a-SbSe
functional: r2SCAN+rVV10
remark: a learned potential made the glass; this method failed its lab check; its conductivities tend to be low
κAF(600 K): 0.172 W/(m K)